DFT results

Within DD-PBE0 on HSE06 geometries, C on Al's site in alpha-Al2O3 (R-3c) (charge +3, spin 1, about C1 symmetry, nucleus: Al with 6 O at 1.84 to 2.03 Å, 2.0 Å from the atom with the most spin) (remark: the isotropic part lacks core polarization) is found to have an isotropic ²⁷Al hyperfine coupling a of -10.9 MHz and an axial ²⁷Al hyperfine coupling b (A∥ = a + 2b) of -0.47 MHz.